Simulation summary

Within r2SCAN+rVV10, EtSH adsorbed on fluorinated wurtzite ZnO(0001), with 5.6 bridging F per nm² (adsorbed without dissociation, 0.92/nm²) (remark: the slab has an unscreened polarization field; a bond of the surface opens) is found to have a shortest adsorbate–surface S–Zn distance of 2.45 Å, a shortest H-bond distance r(H···F), adsorbate S-H donor of 1.97 Å and a largest Δd(S-H) on adsorption of 0.010 Å.